Simulation summary

r2SCAN+rVV10 run on C2/c Ta2O5(100) on Fm-3m Pd(111) (remark: this method missed its lab check) finished: static relative permittivity of the film normal to the interface = 28.1